DFT results

Calculations on orthorhombic AlNbF8 (Amm2, no. 38) with DD-RSH-CAM yield a theoretical band gap of 10.72 eV. With M11, we obtain for orthorhombic Cs2AuBi (Cmcm, no. 63) ((100) biaxial strain, ε∥ = +3%, ε⊥ = 0) a theoretical band gap of 4.74 eV. With HSE, we obtain for tetragonal Sr3Fe2O4F2 (I4/mmm, no. 139) (remark: doubtful: the run may have ended in a false, metastable or unconverged electronic or spin state) a density of states within about 0.4 eV of the Fermi level of 0.079 states/eV per atom and a spin polarisation near the Fermi level of -99.92 %. With HSE, we obtain for tetragonal Y4Rh2Co2BC (I4/mmm, no. 139) (-1.5% axial strain in the [001] direction) (remark: doubtful) a volume of 17.8 Å³ per atom. Calculations on trigonal InCuTiCl6 (P312, no. 149) (ε_biax = +1.5% in the (0001) plane) with GGA-PBEsol yield an energy relative to the unstrained cell of 1.361 meV/atom and a mean in-plane stress, positive in tension of 0.609 GPa. Calculations on trigonal Zr3Pt2NiSi3 (P3m1, no. 156) with GGA-PBEsol yield a mean electron effective mass of 1.14 electron masses. Calculations on trigonal Al3Ga3N5As (P3m1, no. 156) with MS2 yield a density of states within about 0.4 eV of the Fermi level of 0.103 states/eV per atom. Calculations on VCrAs2 (Pmc21) with MACE-MPA-0 (machine-learned potential) yield a shear modulus (Hill average) of 71.78 GPa, a Young's modulus (Hill average) of 170.7 GPa, a Poisson's ratio (Hill average) of 0.189, a longitudinal speed of sound in a polycrystal of 5.197 km/s, a transverse speed of sound in a polycrystal of 3.217 km/s and an elastic Debye temperature of 427.0 K. Calculations on triclinic C14H12N2O4 (P-1, no. 2) with DFT-LDA (remark: doubtful) yield a mean electron effective mass of 2.99 electron masses. With HSE, we obtain for Si2H7NS (Cc) (+1.5% biaxial strain in the (001) plane, other dimensions held) a theoretical band gap of 4.04 eV. With mBJ, we obtain for orthorhombic CuCd2GaS4 (Pmn21, no. 31) a theoretical band gap of 1.51 eV. Calculations on tetragonal MnCo3Pt2Ni2 (P-4m2, no. 115) with DFT-LDA yield an elastic constant C13 of 165.6 GPa, an elastic constant C33 of 301.4 GPa, an elastic constant C44 of 151.5 GPa, a largest spin moment on one atom of 2.771 μB, a magnetocrystalline anisotropy (positive for an easy axis) of -0.200 meV/atom and a magnetocrystalline anisotropy per volume (positive for an easy axis) of -2.786 MJ/m³. With DFT-LDA, we obtain for monoclinic HfTi3S8 (C2/m, no. 12) (remark: doubtful: it includes the strain energy of another functional's geometry) a formation energy of -1.41 eV per atom. Calculations on cubic Pd2CuAl (Fm-3m, no. 225) with RPA@r²SCAN yield a formation energy of -0.65 eV per atom. With EAM (force field), we obtain for trigonal CoCu (P-3m1, no. 164) an elastic constant C44 of 47.39 GPa, a Poisson's ratio (Hill average) of 0.327, a longitudinal speed of sound in a polycrystal of 4.988 km/s, a transverse speed of sound in a polycrystal of 2.528 km/s and an elastic Debye temperature of 373.9 K. With GGA-PBEsol, we obtain for tetragonal La2FeIr4Ge3 (P-4m2, no. 115) (remark: not the ground state) an elastic constant C13 of 132.7 GPa, an elastic constant C33 of 236.9 GPa, an elastic constant C44 of 61.25 GPa, a largest spin moment on one atom of 2.530 μB, a Poisson's ratio (Hill average) of 0.341 and a longitudinal speed of sound in a polycrystal of 4.480 km/s. Calculations on monoclinic As4Te5 (P21/m, no. 11) (at 1 GPa) with B3LYP yield a theoretical smallest direct gap of 1.749 eV. Calculations on tetragonal HfAuMn (I4mm, no. 107) (in the HfPdMn lattice) with HISS yield a density of states within about 0.4 eV of the Fermi level of 0.326 states/eV per atom and a largest spin moment on one atom of 4.238 μB. Calculations on orthorhombic Y2Pt10Zn3Ga (Amm2, no. 38) with PET-OMat-S (machine-learned potential) yield a lowest optical phonon at the zone centre (negative if imaginary) of 66.95 cm⁻¹. With GGA-PBEsol, we obtain for monoclinic Na2Ge2Se5 (P21/c, no. 14) a shear modulus (Hill average) of 6.12 GPa, a Young's modulus (Hill average) of 15.92 GPa, a Poisson's ratio (Hill average) of 0.301, a longitudinal speed of sound in a polycrystal of 2.364 km/s and a transverse speed of sound in a polycrystal of 1.261 km/s. With GGA-PBEsol, we obtain for rhombohedral In4Al3N2As5 (R3m, no. 160) a volume of 21.9 Å³ per atom. Calculations on monoclinic W3Ta7 (C2/m, no. 12) with PET-MAD-S 1.6 (machine-learned potential) yield a lowest optical phonon at the zone centre (negative if imaginary) of 88.00 cm⁻¹. Calculations on ScZr2Au3Al3 (Amm2) with r²SCAN yield a density of 8.972 g/cm³, a mean distance to the nearest neighbour of 2.704 Å, a lattice constant a of 4.117 Å, a lattice constant b of 11.78 Å, a lattice constant c of 6.865 Å and a mean distance from the Au site to its 9 nearest neighbours of 2.783 Å. Calculations on hexagonal Mn4C2PSe (P-6m2, no. 187) with r²SCAN+rVV10 yield a net magnetic moment of 1.32 μB per atom.